DFT results

Compound & Case & Method & Remark & Product-state length of the new Cl-La bond [Å] \\
\hline
(0001) facet of LaF$_3$ & ligand transfer F* + SiCl2(CH3)2 → Cl* + SiFCl(CH3)2, which hands Cl to a top La atom (originally bonded to 9 F), surface area of 1.33 nm² per cell & r²SCAN+rVV10 & other bonds change too & 3.12 \\